SSeSn [P3m1, #156], neutral missing S atom (site 2 of 2), 24-atom supercell, referenced to the pure elements / revPBE+D3(BJ) (remark: doubtful: it includes the strain energy of another functional's geometry) / E$_{form}$: 2.0 eV
RbLaS2 [R-3m] / HSE06 / calculated minimum direct band gap: 3.764 eV
Ga4PAs3 [Amm2], Te substituting for As (site 1 of 2), under -1.5% of biaxial strain in the (001) plane, 1 in 12 / PBEsol / unit-cell parameter a: 3.905 angstrom / lattice parameter b: 7.806 angstrom / cell length c: 11.52 angstrom / average bond length at the dopant site (4 nearest neighbors): 2.650 angstrom / per-atom volume change ΔV/V$_{0}$: 1.576 %
TaMoS2Se2 [P-6m2], neutral Se-on-S antisite, 24-atom cell, from the pure elements / LDA (remark: doubtful: it includes the strain energy of another functional's geometry) / E$_{form}$: 0.5 eV
AlAsBiIn(11-20) surface [R3m, #160], film thickness 6.7 Å / r2SCAN / ionization potential: 4.9 eV
AsK$_{4}$PZn [R3m, #160] / PBEsol / calculated band gap E$_{g}$: 0.9 eV
CoLaSi(100) surface [P4/nmm, #129], film thickness 6.0 Å / LDA (remark: doubtful: it includes the strain energy of another functional's geometry) / surface energy: 1.5 J m-2
Mg$_{3}$Sc(111) surface [Pm-3m, #221], film thickness 5.2 Å / PBEsol / E$_{vac}$ − E$_{F}$: 3.8 eV
NbVO5 [Pmn21], (100) surface, 3.7 Å film / LAK / E$_{vac}$ − E$_{CBM}$: 4.6 eV
C [Fmmm, #69] / HSE06 / calculated band gap E$_{g}$: 0.0 eV; vs experimental value: C (phase not stated): band gap 5.4 eV
TeSe8 [P1] / SevenNet-l3i5+D3(BJ) (machine-learned potential) (remark: doubtful: it relaxed to a cell whose proportions differ from the given one's by over 8%) / polycrystalline shear modulus in the Voigt-Reuss-Hill approximation: 9.99 GPa / Hill Young's modulus E$_{H}$: 27.00 GPa / maximum phonon frequency at Γ (simulation cell): 226.9 cm-1 / ΔE$_{mix}$ vs. P3121 Te and P3121 Se: -8.005 meV atom⁻¹ / ν (Hill average): 0.351 / polycrystalline longitudinal sound velocity: 2.842 km s⁻¹
anti-CdI2-type OTi$_{2}$(10-10) surface [P-3m1, #164], film thickness 12.9 Å / PBE / calculated band gap E$_{g}$: 0.0 eV
ThIr [Cmcm] / r2SCAN / unit-cell parameter a: 3.920 angstrom / lattice parameter b: 11.44 angstrom / cell length c: 4.182 angstrom
Ge$_{3}$Si [P-4m2, #115] / PET-OMat-S (machine-learned potential) / bulk modulus: 64 GPa
tetragonal YC2 [I4/mmm], neutral Y vacancy, 24-atom cell, C-rich / rSCAN (remark: doubtful: it includes the strain energy of another functional's geometry) / E$_{form}$: 3.7 eV
hexagonal NV$_{2}$, neutral missing N atom (site 2 of 2), N-rich limit, 27-atom supercell / revPBE (remark: doubtful: it includes the strain energy of another functional's geometry) / E$_{form}$: 2.8 eV